DFT results

LaScO3 perovskite, stress-free Pnma crystal, a ≤ b ≤ c along the pseudocubic cell edges by LDA (remark: not checked against measurements) => average bond angle at the anions bridging octahedra 148.4 degrees, maximum absolute deviation of the lattice angles α, β, γ from 90° 1.2 degrees